Computed values

- CdZn2S3 (P3m1, No. 156): AM05 directionally averaged hole effective mass (harmonic mean) 0.409 mₑ
- AgCd (Pm-3m): DFT (PBEsol) D(E) averaged from about 0.2 eV below to about 0.2 eV above EF 0.246 states/eV per atom, average Fermi velocity 15.62 10⁵ m/s, direction-averaged ωp 9.246 eV, (ρλ)_avg over directions 8.855 10⁻¹⁶ Ω m²
- Ag3Sb (P-3m1, No. 164): DFT (r2SCAN) phonon resistivity ρph parallel to c at T = 300 K 17.76 uOhm cm, electron-phonon mass enhancement parameter λ 0.818, electronic mean free path ℓ at 300 K 8.620 nm [experimental value: Ag3Sb (phase not stated): resistivity 108 μΩ cm]
- CdAuSn (P63/mmc): MACE-MPA-0 (machine-learned potential) E_f -0.05 eV per atom